Simulation summary

PET-OMAD-S (machine-learned potential) predicts that Cs3K2AgSb2 (R-3m) (remark: without LO-TO splitting) has a top optical phonon of 176 cm⁻¹. LDA predicts that PdCo2Sn4 (R-3m) (remark: doubtful: it includes the strain energy of another functional's geometry) has an energy of formation of -0.24 eV per atom. r²SCAN gives TiAg3S4 (P-43m) a volume of 27.3 Å³ per atom. B1WC predicts that NbVO5 (P4/nmm) has a calculated smallest direct gap of 3.066 eV. GGA-PBEsol gives Ag4Br3Cl (Amm2) a volume of 29.4 Å³ per atom. GGA-PBEsol predicts that Sn2Ge3Si3 (Cm) has an energy of formation of 0.07 eV per atom. LDA predicts that Sc3TiIn4 (I4/mmm) (on the lattice of LuSc3In4) has a calculated band gap of 0.00 eV. r²SCAN predicts that CaMg5P4 (P-3m1) (+2.4% equibiaxial strain in (0001), other strain components zero) (remark: without LO-TO splitting) has a top optical phonon of 349 cm⁻¹. GGA-PBEsol predicts that MgZrIrIn (F-43m) has a calculated band gap of 0.75 eV. GGA-PBEsol predicts that anatase TiO2 (I41/amd) (+0.8% biaxial strain in the (001) plane) has a lattice constant a of 3.803 Å, a lattice constant c of 9.450 Å, a density of 3.880 g/cm³, a mean distance to the nearest neighbour of 1.941 Å, a shortest distance from O to its first shell of neighbours of 1.941 Å and a longest distance from O to its first shell of neighbours of 1.976 Å. As measured, unstrained TiO2 (anatase, I41/amd) has a = 3.78, c = 9.49 Å and a density of 3.9 g/cm³. BEEF-vdW predicts that Ni2CuSb (Fm-3m) (remark: without LO-TO splitting) has a top optical phonon of 200 cm⁻¹. r²SCAN+SOC predicts that ZnRh2Pt (I4/mmm) (remark: doubtful: the average over energy may be far from the value at the Fermi level itself, and can even change the other way) has a density of states within about 0.2 eV of the Fermi level of 0.901 states/eV per atom.